monoclinic HfO2 (P21/c, #14), complex formed by a missing O atom and a missing O atom (V_O–V_O) / HSE06 / binding energy (positive if they attract) (Fermi level at the host's own trapped hole's level): -0.88 eV / binding energy (positive if they attract) (Fermi level at mid-gap): -0.88 eV / binding energy (positive if they attract) (Fermi level at the conduction band's bottom): 0.48 eV / binding energy (positive if they attract) (between neutral defects): 0.07 eV
alpha-quartz SiO2 (P3221), C on Si's site next to interstitial O / PBE0 (remark: the host may rearrange around C_Si–O_i(+2)) / binding energy (positive if they attract) (C_Si(+1) + O_i(+1) → C_Si–O_i(+2)): 1.53 eV
monoclinic ZrO2, complex formed by Mg on the Zr site and Si on the Zr site (Mg_Zr–Si_Zr) / HSE06 (remark: the host may rearrange around Mg_Zr–Si_Zr(+1); a lower state of Mg_Zr–Si_Zr(+1) may be missing; the host may rearrange around Mg_Zr(+2)) / binding energy (positive if they attract) (Fermi level at the host's own trapped hole's level): 0.48 eV
alpha-Al2O3 (R-3c, #167), complex formed by La on the Al site and Y on the Al site (La_Al–Y_Al) / HSE06 / binding energy (positive if they attract) (La_Al(+1) + Y_Al(+1) → La_Al–Y_Al(+2)): 0.37 eV / binding energy (positive if they attract) (La_Al(+1) + Y_Al(0) → La_Al–Y_Al(+1)): 0.33 eV / binding energy (positive if they attract) (La_Al(0) + Y_Al(0) → La_Al–Y_Al(0)): 0.16 eV / binding energy (positive if they attract) (La_Al(0) + Y_Al(0) + e⁻ → La_Al–Y_Al(-1)): 0.34 eV